{"compound": "ZrSnSSe3", "space_group": "P3m1", "system": "-1.2% biaxial strain in the (0001) plane", "method": "rev-vdW-DF2", "remark": "doubtful: the gap is so narrow that the bands may be inverted", "direction-averaged hole mass mh (harmonic mean) [m_0]": 0.489}
{"compound": "cubic silicon nitride", "method": "PBEsol", "calculated band gap [eV]": 3.28, "observed": "band gap = 5.05 eV (γ, spinel)"}
{"compound": "cadmium sulfide", "space_group": "No. 186", "method": "PBE0@PBE", "calculated minimum direct band gap [eV]": 2.626, "observed": "CdS (cubic, F-43m): band gap = 2.41 eV"}
{"compound": "niobium dioxide", "space_group": "No. 88", "method": "AM05", "remark": "doubtful: it includes the strain energy of another functional's geometry", "energy relative to the C2/m phase [meV per atom]": -28.04}
{"compound": "Ni4SiGe3", "space_group": "Pm", "system": "on the lattice of Pt4SiGe3", "method": "r²SCAN", "DOS near EF (about ±0.2 eV) [states/eV per atom]": 0.355}
{"compound": "ReSeTe", "space_group": "P-6m2", "method": "PBE+D3(BJ)", "average volume per atom [Å³/atom]": 21.6}
{"compound": "ilmenite CoMnO3", "system": "ε_biax = -1.6% in the (0001) plane", "method": "MACE-MPA-0 (machine-learned potential)", "remark": "not the ground state", "E(ε) − E(0) [meV per atom]": 5.118, "average in-plane stress (tensile positive) [GPa]": -5.020}
{"compound": "TaRuCoTi", "space_group": "P4mm", "method": "PBE", "DOS near EF (about ±0.2 eV) [states/eV per atom]": 0.700, "mean Fermi velocity ⟨vF⟩ [10⁵ m/s]": 2.892, "spin polarization near the Fermi level [%]": 28.87, "directionally averaged bare plasma frequency [eV]": 4.149, "basal-plane Drude plasma energy ħω_p [eV]": 4.263, "(ρλ)_avg over directions [10⁻¹⁶ Ω m²]": 12.62}
{"compound": "AsBGaN", "space_group": "No. 187", "system": "P = 1 GPa", "method": "r2SCAN+rVV10", "average volume per atom [Å³/atom]": 16.8}
{"compound": "C2GeSi4Sn", "space_group": "No. 6", "system": "ε_biax = +4.5% in the (100) plane", "method": "optB88-vdW", "average volume per atom [Å³/atom]": 18.4}
{"compound": "B2 RhAl", "space_group": "Pm-3m", "method": "SevenNet-0 (machine-learned potential)", "remark": "without LO-TO splitting", "ω_max(Γ) [cm⁻¹]": 235}
{"compound": "InAlPSb", "space_group": "R3m", "system": "+1% uniaxial strain along [11-20]", "method": "MACE-MPA-0+D3(BJ) (machine-learned potential)", "wavenumber of the lowest-lying optical phonon at the Brillouin zone centre (negative if imaginary) [cm⁻¹]": 49.01}
{"compound": "ordered PbI0.25Br1.75", "space_group": "No. 8", "method": "PET-OMAD-S (machine-learned potential)", "bulk modulus B [GPa]": 16}
{"compound": "AgPd3Zn4", "space_group": "No. 166", "method": "PET-OMat-S (machine-learned potential)", "average volume per atom [Å³/atom]": 15.3}
{"compound": "Cd3SSeTe", "space_group": "No. 156", "method": "PBE", "average volume per atom [Å³/atom]": 30.6}
{"compound": "NbWAl6", "space_group": "P4/mmm", "method": "PBEsol", "formation energy per atom [eV/atom]": -0.27}
{"compound": "CuTa", "space_group": "No. 221", "method": "vdW-DF2", "energy relative to the P63/mmc phase [meV per atom]": -400.4}
{"compound": "As2Ba2Ca", "space_group": "No. 36", "system": "ε_biax = +1.2% in the (001) plane", "method": "PBEsol", "calculated minimum direct band gap [eV]": 0.887}
{"compound": "gold dioxide", "space_group": "No. 69", "system": "initial structure: Fmmm, form 1", "method": "r2SCAN+rVV10", "DOS near EF (about ±0.2 eV) [states/eV per atom]": 0.755, "mean Fermi velocity ⟨vF⟩ [10⁵ m/s]": 2.533}
{"compound": "Fe3GeOS4", "space_group": "No. 187", "system": "ε_biax = +1.2% in the (0001) plane", "method": "PBE", "net magnetization [Bohr magnetons per atom]": 1.28}
{"compound": "LaFe2Si2", "space_group": "I4/mmm", "method": "PET-OMat-S (machine-learned potential)", "formation energy per atom [eV/atom]": -0.61}
{"compound": "Li2NbO6Ta", "space_group": "No. 146", "system": "(10-10) biaxial strain, ε∥ = +2.25%, ε⊥ = 0", "method": "MACE-MPA-0 (machine-learned potential)", "E(ε) − E(0) [meV per atom]": 5.996, "average in-plane stress (tensile positive) [GPa]": 3.447}
{"compound": "CSiTaW", "space_group": "No. 160", "method": "r²SCAN", "density ρ [g cm⁻³]": 12.40, "average nearest-neighbor distance [angstrom]": 2.272, "unit-cell parameter a [angstrom]": 3.105, "lattice parameter c [angstrom]": 19.47, "mean bond length between the Ta site and its 3 nearest neighbours [angstrom]": 2.169}
{"compound": "Cr2CN", "space_group": "P-6m2", "system": "-3% uniaxial strain along [0001]", "method": "SCAN", "calculated band gap [eV]": 0.00}
{"compound": "Ta6AgAl", "space_group": "Pm-3", "system": "+0.75% biaxial strain in the (001) plane", "method": "EAM (force field)", "average volume per atom [Å³/atom]": 18.9}
{"compound": "O6PbSrTi2", "space_group": "No. 121", "system": "uniaxial strain ∥ [001]: +3%", "method": "PBE", "E(ε) − E(0) [meV per atom]": 6.661, "σ (uniaxial, tension positive) [GPa]": 5.567}
{"compound": "Mn3Co3Ga2", "space_group": "R-3m", "method": "MACE-MPA-0 (machine-learned potential)", "average volume per atom [Å³/atom]": 12.4}
{"compound": "As2BaPdZn", "space_group": "No. 12", "system": "ε_biax = +1.6% in the (001) plane", "method": "PBE", "largest As–ligand distance in the first coordination shell [angstrom]": 2.662, "out-of-plane strain normal to (001) [%]": -0.942}
{"compound": "α-quartz silica", "system": "uniaxial strain ∥ [0001]: +1%", "method": "PBE", "E(ε) − E(0) [meV per atom]": 0.248, "σ (uniaxial, tension positive) [GPa]": 0.903}
{"compound": "AlRu", "space_group": "No. 221", "system": "at the lattice parameters of HfRu", "method": "revPBE", "DOS near EF (about ±0.2 eV) [states/eV per atom]": 1.148, "mean Fermi velocity ⟨vF⟩ [10⁵ m/s]": 4.077, "Hill-averaged shear modulus GH [GPa]": 47.13, "E_Hill [GPa]": 111.0, "C11 [GPa]": 112.8, "C12 [GPa]": 29.79, "observed": "unstrained AlRu (B2, Pm-3m): Young's modulus = 267 GPa"}
{"compound": "HfS4W", "space_group": "No. 65", "method": "PBEsol", "DOS near EF (about ±0.2 eV) [states/eV per atom]": 0.664}
{"compound": "cuprite (cuprous oxide)", "system": "ε_biax = +2% in the (111) plane", "method": "PBE0", "calculated band gap [eV]": 2.68, "observed": "unstrained Cu2O (cuprite, Pn-3m): band gap = 2.1 eV"}